Computed values

compound, symmetry, system, theory, remark, result
PdZrGeSi, No. 31, -, HSE12s, -, density of states within about 0.2 eV of the Fermi level 0.176 states/eV per atom
N3Cl, Cmc21, -, HSE06+D3, -, computed band gap 3.90 eV
RuHf2, No. 139, -, r²SCAN, -, formation energy -0.51 eV per atom
AgYNa2I5Br, No. 1, -, GGA-PBEsol, -, volume 36.6 Å³ per atom
ZnMo4SiC2, No. 187, cell parameters taken from Mo4ZnGaC2, r²SCAN, -, resistivity from phonons at 300 K (in the basal plane) 35.55 μΩ cm; resistivity from phonons at 300 K (along c) 311.9 μΩ cm; electron-phonon coupling constant λ 1.053; electrons' mean free path at 300 K 2.591 nm
InAlO3, R3c, -, HSE, -, mean electron effective mass 0.31 electron masses
barium metatantalate, No. 12, -, GGA-PBEsol, -, hole mass (harmonic mean over directions) 1.256 m_e; shear modulus (Hill average) 44.34 GPa; Young's modulus (Hill average) 114.8 GPa; Poisson's ratio (Hill average) 0.294; longitudinal speed of sound in a polycrystal 4.631 km/s; transverse speed of sound in a polycrystal 2.502 km/s
Rb2TaSCl5, I4mm, -, GGA-PBEsol, -, formation energy -1.65 eV per atom
Al4As3Bi, No. 215, cell parameters taken from Ga4As3Bi, HSE, -, lowest optical phonon at the zone centre (negative if imaginary) 73.95 cm⁻¹
MgCu2SiTe4, No. 82, -, GGA-PBEsol, -, volume 27.2 Å³ per atom
CaIrMnSi2, I-4m2, -, HSE, -, transverse speed of sound in a polycrystal 3.212 km/s; elastic Debye temperature 411.9 K
LaPd2Pt2Ag, Imm2, -, HSEsol, -, computed band gap 0.00 eV
K2HgSiSe4, I-42m, -, HSE, -, lattice constant a 8.101 Å; lattice constant c 6.857 Å; density 4.597 g/cm³; mean distance to the nearest neighbour 2.616 Å
CoGa2Se4, I-42m, +1.5% biaxial strain in the (001) plane, r²SCAN, -, net magnetic moment 0.00 μB per atom
NiCoZrHf, No. 38, -, PET-OMat-S (machine-learned potential), without LO-TO splitting, highest zone-center phonon frequency 211 cm⁻¹
MnFe2, Cmcm, -, HSE, -, computed band gap 0.00 eV